First-principles data

intermetallic PdCu4In (F-43m, #216) / MACE-MPA-0 (machine-learned potential) / bulk modulus B0: 114 GPa
RuGe2 (I4/mcm) / DFT (r2SCAN) / bulk modulus B0: 168 GPa
intermetallic Hf3TaCu4 (P4/mmm, #123) / MACE-MPA-0 (machine-learned potential) / bulk modulus B0: 128 GPa
intermetallic TiNiAl (P63/mmc, #194) / hybrid DFT (HSE06) / bulk modulus B0: 147 GPa
tantalum sulfide (Ta6S) (P-1, #2) / DFT (r2SCAN) / bulk modulus B0: 207 GPa
BiSb5Te9 (P3m1), on the lattice of InSb5Te9 / r2SCAN+D3(BJ) / bulk modulus B0: 36 GPa
intermetallic Na2Cu2CaBi2 (R-3m, #166) / DFT (r2SCAN) / bulk modulus B0: 36 GPa
Hg1 S3 Te1 Zn3 (P3m1, #156) / PET-MAD-S 1.6+D3(BJ) (machine-learned potential) / bulk modulus B0: 63 GPa
intermetallic Ti5Ga3 (Cmmm, #65) / DFT-PBEsol / bulk modulus B0: 128 GPa
yttrium cobalt nickel arsenide (YCoNiAs2) (P4/nmm, #129) / MACE-MPA-0 (machine-learned potential) / bulk modulus B0: 128 GPa
SrEu4Ag5 (P4/mmm) / DFT-PBEsol / bulk modulus B0: 42 GPa
S2 Sc4 Si1 Sn1 (I-4m2, #119) / DFT (r2SCAN) / bulk modulus B0: 83 GPa
Zr6VCrMn8 (I4/mmm) / PET-OMat-S (machine-learned potential) / bulk modulus B0: 100 GPa
intermetallic CoPdNi6 (P-6m2, #187) / EAM (force field) / bulk modulus B0: 162 GPa
intermetallic Ta2In (I4/mmm, #139) / hybrid DFT (HSE06) / bulk modulus B0: 155 GPa
C6 Co1 Cs2 K1 N6 (Fm-3m, #225) / PET-OMat-S (machine-learned potential) / bulk modulus B0: 18 GPa
intermetallic ZrNb3Fe (R3m, #160) / PET-OMat-S (machine-learned potential) / bulk modulus B0: 141 GPa
intermetallic SrMg2Zn2 (I4/mmm, #139) / PET-OMat-S (machine-learned potential) / bulk modulus B0: 32 GPa
Li2 S1 Se3 Ta2 (P3m1, #156) / DFT (r2SCAN) / bulk modulus B0: 79 GPa
Ta6PtAl (Pm-3) / DFT-PBEsol / bulk modulus B0: 219 GPa
iron nickel silicide (FeNiSi) (P63/mmc, #194) / DFT-PBEsol / bulk modulus B0: 208 GPa
intermetallic Mg2NiCd (Fm-3m, #225), keeping the Mg2NiCu lattice / MACE-MPA-0 (machine-learned potential) / bulk modulus B0: 126 GPa
ZrNiGe2 (P4/nmm) / MACE-MPA-0 (machine-learned potential) / bulk modulus B0: 117 GPa
Cd4 Mg1 S3 Se2 (R3m, #160) / DFT (r2SCAN) / bulk modulus B0: 56 GPa